CN2SiTi2 (P3m1) by r2SCAN+rVV10 → DOS within ~0.2 eV of E_F 0.204 states/eV per atom
ordered GaP0.5As0.5 (P3m1), +1.6% uniaxial deformation along [0001] by LDA → average strain perpendicular to the loading direction -0.250 %